HSE run on In on Si's site near the interface of amorphous SiO2 on amorphous InGaZnO4 (model 2), within a-SiO2, 3.0 Å beyond interface 1, first shell of 4 O (remark: one site in one model; shallow levels aren't counted; a charge that is stable in HSE06 wasn't tried in r2SCAN) finished: most stable defect charge state with the Fermi energy at the amorphous InGaZnO4 valence-band edge = 1 e, stable charge state at the CBM of amorphous InGaZnO4 = -1 e